Calculated properties

Task: estimate the r2SCAN result for YTiRuO6 (Pna21).
Answer: cell volume per atom 11.4 Å³/atom

Q: What does a thermal average over PBEsol's bands (fitted to HSE06's, with spin-orbit coupling) give for Cu3TaTe4 (P-43m, cubic) (carriers: holes)?
A: The conductivity effective mass of holes from the HSE06 band structure is 0.446 m_0.

Q: What does r²SCAN+rVV10 give for KPt2S3 (R-3m, rhombohedral)?
A: The bulk elastic modulus is 41 GPa.

Task: estimate the r²SCAN+rVV10 result for half-Heusler ZrNiGe (F-43m, cubic).
Answer: elastic shear modulus 90 GPa and tensile modulus 226 GPa

Task: estimate the r2SCAN result for Li2VHO2 (P-3m1, trigonal).
Answer: mass density 3.14 g/cm^3, E_compound − E_competing phases 27 meV atom⁻¹ and cohesion energy 4.49 eV per atom

Task: estimate the r2SCAN result for a (211)-oriented surface of MgCu2-type GdCo2.
Answer: specific surface energy 1.52 J m-2

Task: estimate the r2SCAN result for Ca2AuBi (P21/m).
Answer: magnetization M 0.00 μ_B/atom

Task: estimate the PBEsol result for Sc4ZrP5 (P63/mmc).
Answer: magnetization M 0.00 μ_B/atom